CH3CH(CH3)OH(ads) → CH3CH(CH2)OH(ads) + H(ads) on Mo(110) at a Br precoverage of 5.3 nm⁻² (cell cross-section 1.12 nm^2) was studied in harmonic transition-state theory on rev-vdW-DF2 (remark: this method missed its lab check on clean surfaces' barriers; any barrier to entering the layer is left out; may be too fast, as any rise to the separated fragments isn't counted), where its log10 of the reactive sticking probability at 300 °C, assuming no blocking by the layer equals -5.2.